Simulation summary

Formula; Space group; System; Functional; Result; experimental value
ordered Sn0.5Si0.5O2(100) surface; P-42_1m, No. 113; 9.1 Å thick film; DFT-r2SCAN; E_vac − E_VBM 7.78 eV; -
silver indium bismuth oxide (Ag3In2BiO6); C2/m, No. 12; (010) face, 10.2 Å thick film; DFT-PBEsol; E_vac − E_CBM 3.57 eV; -
Li8Se3S; Pm-3m; -; MACE-MPA-0 (machine-learned potential); volume 17.7 A^3/atom; -
α-cristobalite silica(100) surface; -; 5.1 Å thick film; PBE+D3(BJ); E_vac − E_CBM 2.95 eV; SiO2 (phase not stated): electron affinity 0.9 eV